Calculations on Ti3TcO (#129) with GGA-PBEsol yield a compression modulus of 187 GPa.